Calculated properties

Task: estimate the r²SCAN molecular dynamics result for the recoil ejection of HfCl from the surface of monoclinic-phase HfO2 (-111), bare, then loaded with HCl at 3.1 per square nanometre (COM kick to HfCl along the outward normal, E_recoil = 25.35 eV, 5 Hf-O bonds to slab, group's Hf at depth 2.47 Å from topmost atom, A_cell = 1.31 nm², T = 0 K, one run).
Answer: angle of its flight from the normal (as the HfClO2 comes clear) 36 degrees, kinetic energy of its lateral motion (as the HfClO2 comes clear) 1.06 eV, kinetic energy of its rotation and vibration (as the HfClO2 comes clear) 2.09 eV, kinetic energy of the slab (as the HfClO2 comes clear) 3.48 eV and largest displacement in the slab (as the HfClO2 comes clear) 1.31 Å

Q: What does harmonic transition-state theory on RPBE//rev-vdW-DF2 give for the reaction Ru(Me-amd)2(CO)2* → Ru(Me-amd)(CO)2* + Me-amd* on Ru(0001) precovered with 5.0 O per nm² (1.59 nm² cell, Me-amd: N,N'-dimethylacetamidinate) (remark: may be too fast, as any rise to the separated fragments isn't counted)?
A: The log10 of the reaction probability per collision from the gas (300 °C, if the layer doesn't block it) is -18.6.

Q: What does r2SCAN give for a Ga atom (bonded to 4 O; 3.18 Å from the defect) at interstitial H (charge -1; as H on metal; nearest metals Ga at 1.6 Å, Zn at 1.8 Å, Ga at 2.9 Å, Ga at 3.2 Å and Zn at 3.2 Å) in amorphous Ga-Zn-O with Ga:Zn = 2:1 (remark: such values missed their lab check; a learned potential made the glass; usually not the lowest form at this charge)?
A: The quadrupole coupling C_Q of ⁷¹Ga is 11.7 MHz and the field-gradient asymmetry η is 0.16.

Task: estimate the r2SCAN result for bismuth in place of an ruthenium atom in amorphous Ru50Zr50 (mean across local environments, one per site) (remark: this method missed its lab check; a learned potential made the glass; only 2 sites gave a value; sites were chosen for an easy hop of the host's atom).
Answer: activation energy of the vacancy hop relative to Ru's own (barrier difference less binding) -0.61 eV

Task: estimate the r²SCAN with semicore states result for the 30 In atoms in amorphous In-Ga-Zn oxide (In:Ga:Zn = 5:1:6) (defect-free, quenched sample 5) (remark: such values missed their lab check, which had only other elements; a learned potential made the glass).
Answer: mean size of the quadrupole coupling C_Q of ¹¹⁵In (over all) 212 MHz, mean size of the quadrupole coupling C_Q of ¹¹⁵In (over the 19 bonded to 5 O) 224 MHz and mean size of the quadrupole coupling C_Q of ¹¹⁵In (over the 10 bonded to 6 O) 190 MHz

Task: estimate the rev-vdW-DF2 result for an ordered monolayer of the phosphonic acid C12H27O3P (R-PO(OH)2 → RPO3H* + H*, R = dodecyl, H* on a surface anion) on bare tetragonal SrTiO3(001), TiO2-ended (packing density 4.95 molecules/nm², 3 per supercell) (remark: this kind of calculation missed its lab check; a proton has passed between the heads, so the equation gives their average form).
Answer: monolayer thickness (from the uncoated surface's top atom to the molecules', not counting H) 16.5 Å

Task: estimate the transition-state theory on r²SCAN+rVV10 result for the etch step CH3F(g) → CH3 (on 1 Ta) + F (on 1 Ta) (CH3F breaking its C-F bond) on bare cubic TaN(100), distorted (A = 1.54 nm² per surface cell) (remark: not checked against measurements; its electronic state is in doubt; the ideal slab's distortion is peculiar to this cell).
Answer: log10 of the rate of crossing the barrier in s⁻¹ (from the gas at 1 Torr, per free site, 25 °C) 3.8, log10 of the rate of crossing the barrier in s⁻¹ (from the gas at 1 Torr, per free site, 250 °C) 3.5, log10 of the rate of crossing the barrier in s⁻¹ (from the gas at 1 Torr, per free site, 600 °C) 3.6, log10 of the rate constant of crossing the barrier in s⁻¹ (from the adsorbed state, 25 °C) 6.1, log10 of the rate constant of crossing the barrier in s⁻¹ (from the adsorbed state, 250 °C) 9.2 and log10 of the rate constant of crossing the barrier in s⁻¹ (from the adsorbed state, 600 °C) 11.0

Task: estimate the harmonic transition-state theory on RPBE//rev-vdW-DF2 result for formation of cyclo[C(CH2CH3)CH2CH2CHCH]* and H* from cyclo[C(CH2CH3)CH2CH2CH2CH]* on the RuAl(110) facet with Al/Ru termination.
Answer: log10 of the backward rate constant in s⁻¹ (300 °C, per site at unit coverages) 6.5 and log10 of the reaction probability per collision from the gas (300 °C) -9.4

Q: What does PBEsol on HSE06 geometries give for the zirconium-vacancy pair (Zr_Y–V_O) in cubic Y2O3 (Ia-3) (charge 0, spin 1/2, on the Y site with 6 O at a mean 2.28 Å, about C1 symmetry, nucleus: Y with 5 O at 2.23 to 2.32 Å, 4.3 Å from the atom with the most spin) (remark: the isotropic part lacks core polarization)?
A: The isotropic ⁸⁹Y hyperfine coupling a is -36.2 MHz and the axial ⁸⁹Y hyperfine coupling b (A∥ = a + 2b) is -3.41 MHz.

Task: estimate the PBE0-D3(BJ)/SMD//B3LYP-D4 result for the reaction in which HF2⁻, accompanied by NH4⁺, splits the Si–N bond of the silicon nitride model fragment SiF3-NHSiH3 in an aqueous medium (associative alternative to the most favorable pathway found, 1 M etchant as a preformed complex, 3 added explicit waters) (remark: this method missed its lab check; rough, as a constrained structure stands in for a saddle; the vibrations don't confirm a saddle; ωB97M-V's Si-N barriers are far below those from measured etch rates).
Answer: Gibbs energy barrier at 25 °C (largest rise from the reactants or any minimum reached first) 32.2 kJ/mol

Task: estimate the r²SCAN+rVV10 result for polar orthorhombic (Pca21) HfO2 with Sc on 6.25% of the cation sites and compensating vacancies on 1.56% of the O sites ((111) film at -2% biaxial strain, one quasi-random Hf30Sc2O63 cell, uniform polarization reversal with oxygen crossing the cation planes, through Pbcm).
Answer: volume per cation site (at the transition state) 31.89 Å³ and theoretical band gap (at the transition state) 3.46 eV

Q: What does HSE06-D3(BJ)//r²SCAN+rVV10 give for the etch step Br2(g) → Br (on 1 O) + Br (on 2 Zr), with the surface's O-Zr and Zr-O formed, and O-Zr and Zr-O parted (Br2 breaking its Br-Br bond) on bare monoclinic ZrO2(001) (1.07 nm² cell) (remark: not checked against measurements; a higher saddle may lie on the way; the saddle covers only a later part of the step; the saddle may be that of another motion; the surface is metastable, as it has a lower form)?
A: The activation barrier (from the start of the path) is 0.33 eV and the transition-state energy (relative to the separated reactants) is -1.60 eV.

Task: estimate the HSE06 result for the gallium-antimony pair (Ga_Sn–Sb_Sn) in rutile SnO2 (charge +1, spin 1/2, about Cs symmetry, nucleus: Sn with 6 O at 2.05 to 2.09 Å, 4.72 Å from the atom with the most spin, mean of 2 alike) (remark: the isotropic part lacks core polarization).
Answer: isotropic ¹¹⁹Sn hyperfine coupling a 18.8 MHz and axial ¹¹⁹Sn hyperfine coupling b (A∥ = a + 2b) -1.07 MHz

Task: estimate the PBEsol on r²SCAN geometries result for Zr on Ir's site in IrO2 (P42/mnm) (rich limits set by the pure elements or spontaneous vacancies, ignoring other compounds) (remark: not checked against measurements).
Answer: solution energy (Ir-rich, Zr from bulk Zr) -6.63 eV and solution energy (O-rich, Zr from bulk Zr) -9.28 eV

Task: estimate the RPBE on rescaled r²SCAN geometries result for a freestanding 1.17-nm-thick (001)-oriented thin film of TaAs (I41md) (asymmetric slab of 8 atomic layers, ordered N adlayer (8.4 atoms/nm²) on the Ta-terminated top surface, 300 K, transport along the lower-conductivity in-plane <100> direction) (remark: not checked against measurements).
Answer: ballistic conductance per width 4.94 G₀/nm, ballistic conductance per cross-sectional area 0.323 ×10¹⁵ S/m², ratio to the bulk's ballistic conductance per area 7.98 and ratio to the bulk's conductivity (at the same constant relaxation time) 5.43

Task: estimate the r²SCAN ΔSCF on r²SCAN+rVV10 geometries result for a C atom (in C2H6In; bonded to 3 H and In; C-In 2.16 Å) of the adsorbed product of the step InMe3 → InMe2* + Me* on InP(110) (clean surface) (at a coverage of 0.68/nm²) (remark: its lab check passed, but had no case like this; the product may have lower forms).
Answer: core-level C 1s binding energy (from the vacuum level of the adsorbate-free surface, calibrated to one measured line) 288.67 eV